Calculated properties

amorphous Ta2O5 with 4.7 OH per 100 Å² of surface, reaction O-H* + Mo(NtBu)2(NMe2)2 → O-Mo(NtBu)(NHtBu)(NMe2)2* (Mo(NtBu)2(NMe2)2 = bis(tert-butylimido)bis(dimethylamido)molybdenum), lateral cell area 1.27 nm², under 10 Pa of gas
functional: transition-state theory on rev-vdW-DF2//r2SCAN+rVV10
remark: this method missed its lab check on sticking probabilities; a lower, reacted state exists; crowded by its periodic images; one patch of a glass that a learned potential made; the slab has a lower form; with estimated vibrations
log10(k/s⁻¹) from the adsorbed state at 250 °C: 8.0

Al-terminated γ-TiAl(110) surface with one topmost-layer Al atom replaced by S, planes indexed using the cell with four atoms
functional: rev-vdW-DF2
z(S) − z(top atoms of clean surface): -0.34 Å
S off-centering distance: 0.34 Å
shortest d(S–Al): 2.50 Å
shortest d(S–Ti): 2.59 Å
Bader net atomic charge Q(S): -1.39 e
largest atomic displacement in the host lattice: 0.10 Å

Ru(0001) surface with a monolayer of hydrogen adsorbed at fcc hollow sites, C atom (in CH4, which has no bond to the surface; bonded to 4 H) of reacted AlMe2(OiPr) (split into C4H10AlO (on Ru) and CH4 (with H from the slab, with no bond to the surface)), adsorbed at an areal density of 0.99/nm²
functional: r2SCAN+rVV10
remark: other products may be lower
interatomic distance between bonded C and H atoms: 1.09 Å
height above the topmost non-hydrogen atom of the adsorbate-free surface: 3.9 Å

H-terminated Si(110) (one H per top-layer Si atom), reaction Si-H* + BCl3 → Si-Cl* + BHCl2, slab cell with a surface area of 1.25 nm²
functional: r2SCAN+rVV10
remark: not checked against measurements
reaction energy before product desorption, relative to the separated reactants: -0.41 eV
overall energy change of reaction from isolated reactants to isolated products: -0.20 eV
desorption energy of the gaseous by-product: 0.21 eV

sublimation Al2(C2H6NO)2(Et)4(s) → Al2(C2H6NO)2(Et)4(g) (C2H6NO has SMILES NCC[O-]), molecular solid, space group: P21/c, formula units per primitive cell: 2
functional: PBE0-D4//rev-vdW-DF2
remark: the same calculation in rev-vdW-DF2 missed its lab check on differences between like compounds
energy of sublimation in the static-lattice approximation: 135.0 kJ/mol
enthalpy change on sublimation at 298 K: 130.4 kJ/mol
ΔE_disp (D4 part of the static sublimation energy): 113.7 kJ/mol

cubic Cu2HfIn (space group Fm-3m), r2SCAN-relaxed structure
functional: DFT-PBEsol
ρ₀λ figure of merit in the constant-mean-free-path approximation: 12.4 ×10⁻¹⁶ Ω m²

a single Mo adatom on bare RuAl(110), unreacted with the surface
functional: r2SCAN+rVV10
remark: this method missed its lab check; the program warned about an electronic state; the slab's magnetism may be an artefact
E_bind vs. free atom (> 0 if bound): 4.52 eV

splitting of surface-bound HCl into adsorbed chlorine and hydrogen atoms on Cu(111)
functional: harmonic transition-state theory on RPBE//rev-vdW-DF2
base-10 logarithm of the forward reaction rate constant in s⁻¹ at 200 °C: 8.1
base-10 logarithm of the forward reaction rate constant in s⁻¹ at 300 °C: 8.7
base-10 logarithm of the forward reaction rate constant in s⁻¹ at 400 °C: 9.2
base-10 logarithm of the per-site reverse rate constant in s⁻¹ at 300 °C and unit coverages: 4.1
log10 of the fraction of gas-phase collisions with the surface that lead to reaction at 300 °C: -5.3

isolated slab with 6 metal-atom layers built from bulk P21/c HfO2 in the (100) orientation, lattice relaxed parallel to the surface, original as-cut areas, both faces bare
functional: HSE06 on r2SCAN+rVV10 geometries
remark: not checked against measurements; the k-mesh can miss a band edge
ionization energy averaged over both surfaces: 8.29 eV
χ (mean of both faces): 3.04 eV
calculated bandgap (counting any surface states): 5.25 eV

hydrogen adatom on free-standing single-layer 1T-ZrSe2
functional: hybrid DFT (HSE06)
remark: depends on the cell's size; not checked against measurements
binding energy of the free neutral atom to the sheet (positive if bound): 1.25 eV

B-doped rocksalt AlN with 20.8% of the cation sites substituted, 0 GPa, Al38B10N48 quasirandom supercell, single configuration
functional: DFT (r2SCAN)
remark: not checked against measurements
unit-cell dimension a: 4.059 Å

dried amorphous SiO2 with 1.4 × 10¹⁴ free OH/cm² and strained, exposed surface Si, MoO2Cl2 adsorbed on a full inhibitor layer of aniline (bound by aniline → C6H6N* + H*; 1.4 per nm²), slab cell with a surface area of 1.45 nm²
functional: r2SCAN+rVV10
remark: not checked against measurements; one patch of a glass that a learned potential made; the slab has a lower form
molecular E_ads, negative for exothermic adsorption: -0.79 eV